Simulation summary

A neutral missing copper atom (v_Cu) in CuGaSiO₄ (space group I2₁2₁2₁, No. 24) (28-atom simulation cell) was studied in PBEsol+DMFT, where its largest lasting moment of a d shell in the paramagnet equals 0.002 μB and its largest instantaneous moment of a d shell equals 0.146 μB.

Fe₃Pt(0001) (space group P6₃/mmc, No. 194) (14.9 Å thick film) was studied in PBEsol+DMFT, where its largest lasting moment of a d shell in the paramagnet equals 2.536 μB and its largest instantaneous moment of a d shell equals 2.785 μB.